Computed values

* ordered MoS1.5Se0.5 in P3m1, -3% uniaxial deformation along [1-100]: HSEsol (remark: doubtful: it includes the strain energy of another functional's geometry) total energy per atom referenced to zero strain 5.882 meV per atom
* Rh4Ti3Al in Im-3m: LAK atomic volume 15 Å3/atom
* GeSi3O8 in P312, P312 order with 50% unlike pairs: DFT (PBEsol) D_calc 2.415 g/cm³, average nearest-neighbour interatomic distance 1.626 Å, lattice parameter a 5.083 Å, c-axis length 17.51 Å
* Ag1 Cu2 F4 in Cmmm: DFT (PBEsol) (remark: doubtful: it relaxed to a cell whose proportions differ from the given one's by over 8%) atomic volume 13 Å3/atom
* L12 NiPt3 in Pm-3m, ε_biax = -2.4% in the (110) plane: PBE+rVV10L magnetization M 0.0 Bohr magnetons per atom
* ordered Ba0.5Ca0.5TiO3 in P4mm: r2SCAN+rVV10 (remark: without LO-TO splitting) highest-frequency Γ mode without LO–TO splitting 786 cm-1
* Ti5VO10 in Amm2: DFT-LDA (remark: doubtful: it includes the strain energy of another functional's geometry) E_f -3.2 eV atom⁻¹
* Nb1 S1 Se1, 2D sheet: DFT (PBE) E_f -1.0 eV atom⁻¹
* Bi1 Li4 Nb2 O12 Ta1 in R3, +3% axial strain along [0001] at fixed cross-section: DFT (PBEsol) electron band mass 2.33 mₑ
* Co1 Si1 in Pmmn: DFT (PBEsol) DOS near E_F (about ±0.2 eV) 0.721 states/eV per atom, Fermi-surface average of v_F 2.640 10⁵ m/s, spin polarization near E_F 13.92 %, maximum local spin moment 0.357 Bohr magnetons
* ordered GeZr0.5Ti0.5O3 in I4mm: DFT-LDA softest optical mode frequency at q = 0 (negative if unstable) -192.4 cm-1, mean electronic dielectric constant ε_∞ 6.320, n_∞ (orientational average) 2.514, signed birefringence (n_ε − n_ω) -0.054
* Fe1 Mn1 O6 Sr2 in P4/mmm: SevenNet-l3i5 (machine-learned potential) softest optical mode frequency at q = 0 (negative if unstable) 72.02 cm-1
* Sr2CdFeO4 in I4/mmm: LAK maximum local spin moment 3.488 Bohr magnetons
* Pb1 Te2 Zn1 in I4/mcm: PET-OMAD-S (machine-learned potential) (remark: doubtful) atomic volume 26 Å3/atom
* CrGeTe3, sheet, +2.4% biaxial strain in its plane: DFT (PBE) magnetization M 0.6 Bohr magnetons per atom
* CuNi7 in Fm-3m: DFT (r2SCAN) magnetization M 0.5 Bohr magnetons per atom
* Au1 Lu1 Sn1 in P63mc, at 6 GPa: WC DOS at E_F 0.148 states/eV per atom
* Ga2 In1 N3 in I-4m2: PET-OMat-S (machine-learned potential) atomic volume 13 Å3/atom
* Hf2 Si8 Ti1 W1 in C222: DFT (PBE) largest Ti–ligand distance in the first coordination shell 2.885 Å
* S7 Se1 Ta1 W3 in P3m1, sheared by +3% between the [1-100] and [0001] axes: GFN1-xTB (tight binding) DOS near E_F (about ±0.4 eV) 0.231 states/eV per atom, total energy per atom referenced to zero strain 0.324 meV per atom, tangential stress 0.210 GPa
* S1 Se1 Sn1 in R3m, in the unit cell of WSSe: optB88-vdW DOS near E_F (about ±0.2 eV) 0.689 states/eV per atom, Fermi-surface average of v_F 6.063 10⁵ m/s
* Ge1 O4 Sn2 Zn1 in P4/nmm: r2SCAN+rVV10 (remark: doubtful) electron band mass 0.45 mₑ
* Ge1 P1 Te2 Ti1, 2D sheet, both in-plane lattice constants changed by -2%: PBEsol+SOC (remark: doubtful) work function φ 4.8 eV
* Co1 P1 S4, 2D sheet: hybrid DFT (HSE06) computed minimum vertical band gap 2.569 eV
* F3 Lu1 in P-3m1, -3.6% axial strain along [0001] at fixed cross-section: DFT (PBE) (remark: doubtful) softest optical mode frequency at q = 0 (negative if unstable) 76.86 cm-1
* Cl1 Li1 O2 Se2 in Imm2: PBE+D3(BJ) computed minimum vertical band gap 0.829 eV
* InGaSSe in P-6m2: PET-MAD-S 1.6+D3(BJ) (machine-learned potential) E_f -0.7 eV atom⁻¹
* ZrTiI8 in C2: DFT-LDA hole effective mass m_h* harmonically averaged over directions 0.586 mₑ
* ordered In0.25Ga0.75As in Amm2, ε_biax = +1.5% in the (001) plane: SevenNet-0 (machine-learned potential) softest optical mode frequency at q = 0 (negative if unstable) 53.23 cm-1
* BaMgTe2O7 in Ama2, +3% uniaxial strain along [100]: DFT (r2SCAN) total energy per atom referenced to zero strain 7.497 meV per atom, σ (uniaxial, tension positive) 5.780 GPa
* Ba1 Cl2 F2 Hg1 in R-3m: BLYP computed bandgap 1.8 eV
* Mo1 S8 Sn1 W2 in P-6m2: PBE+D3(BJ) computed bandgap 0.0 eV